First-principles data

## Ti₂Ge (I4/mcm, No. 140)
PET-MAD-S 1.6 (machine-learned potential) results
average volume per atom: 16 Å³ per atom

## Nb₂Re₂S₇Te (Pm, No. 6), +1.5% [010] uniaxial strain
rVV10 results
average volume per atom: 20 Å³ per atom